Calculated properties

LaAu2Zn3 [P6/mmm], on the lattice of LaRh2Zn3 by PBEsol+SOC -> D(E) averaged from about 0.2 eV below to about 0.2 eV above E_F 0.553 states/eV per atom
LaHfPd₂Ga₂ [P3̄m1, trigonal] by PBEsol+SOC -> D(E) averaged from about 0.2 eV below to about 0.2 eV above E_F 0.862 states/eV per atom
Sr₂AgMg [Amm2, orthorhombic] by rVV10 -> D(E) averaged from about 0.2 eV below to about 0.2 eV above E_F 0.724 states/eV per atom, mean Fermi velocity ⟨v_F⟩ 4.293 10⁵ m/s
TiTa₂Ru [I4/mmm, tetragonal] by r²SCAN+SOC -> D(E) averaged from about 0.2 eV below to about 0.2 eV above E_F 0.625 states/eV per atom
Y₃AlN [Pm3̄m, cubic], biaxial ε_∥ = -0.8%, (111) plane by r2SCAN meta-GGA -> D(E) averaged from about 0.2 eV below to about 0.2 eV above E_F 0.392 states/eV per atom, direction-averaged Drude plasma frequency 3.247 eV, ω_p (basal plane) 3.253 eV, c-axis unscreened plasma energy 3.236 eV, bulk resistivity × MFP, directional mean 22.11 10⁻¹⁶ Ω m², ρλ perpendicular to the c-axis 22.06 10⁻¹⁶ Ω m²
MoReS3Se [P3m1] by HSE06+D3(BJ) -> D(E) averaged from about 0.2 eV below to about 0.2 eV above E_F 0.339 states/eV per atom
IrPtCuGa [F4̄3m, cubic] by AM05 -> D(E) averaged from about 0.2 eV below to about 0.2 eV above E_F 0.358 states/eV per atom, mean Fermi velocity ⟨v_F⟩ 5.986 10⁵ m/s
Sc₃FeO [Pm3̄m, cubic], biaxial ε_∥ = -1.5%, (111) plane by AM05 -> D(E) averaged from about 0.2 eV below to about 0.2 eV above E_F 1.182 states/eV per atom, spin polarisation of the electronic states near the Fermi level 16.09 %, maximum local spin moment 2.255 μB